Formula & Symmetry & Theory & Remark & Mixing energy relative to LiMgInO$_{3}$ and LiMgGaO$_{3}$ in the Imm2 structure [meV atom⁻¹] \\
\hline
Li2Mg2InGaO6 & C2 & rev-vdW-DF2 & doubtful: it includes the strain energy of another functional's geometry & 8.972 \\